r2SCAN+rVV10 predicts that the rock-salt HoAs(100)/α-Ge3N4(10-10) interface has a minimum atom–atom distance between film and substrate of 2.21 Å and an interface dipole Δ of -0.71 eV.

r2SCAN+rVV10 gives the δ-Ni2Si(001)/tetragonal AuI(001) interface a minimum atom–atom distance between film and substrate of 2.56 Å and an interface dipole Δ of 0.47 eV.